DFT results

PbSn3Te4 (space group Pm-3m) / r2SCAN+rVV10 / energy of formation: -0.33 eV/atom
Zn0.25Cd0.75TiO3 (space group R-3), random alloy / r²SCAN / energy of formation: -2.56 eV/atom
Y6W0.75Te0.25O12 (space group R-3), randomly substituted solid solution / r²SCAN / energy of formation: -3.57 eV/atom
CdGexSi1−xP2 (x = 0.125) (space group I-42d), randomly substituted solid solution / r²SCAN / energy of formation: -0.28 eV/atom